monoclinic Y4BaSi5O17 (space group P21/m) by derived from first-order quasi-harmonic phonons in HSE06 (with r²SCAN's k-mesh correction) => HSE06 mismatch in average coefficient of linear thermal expansion over 300–1000 K against a target of 5 × 10⁻⁶/K 0.8 ppm/K
anatase-type ZrO2 (space group I41/amd) by derived from first-order quasi-harmonic phonons in HSE06 (with r²SCAN's k-mesh correction) => HSE06 mismatch in average coefficient of linear thermal expansion over 300–1000 K against a target of 5 × 10⁻⁶/K 1.9 ppm/K